According to DFT (PBEsol), a freestanding sheet of HfSSe (+2% in-plane biaxial strain) has a strain energy E_s of 8.283 meV/atom and a mean normal membrane stress (tension positive) of 1.718 N/m.

At the PET-OMat-S (machine-learned potential) level, ordered In0.8Ga0.2As0.4Sb0.6 [R3m] shows an atomic volume of 32.7 A^3/atom.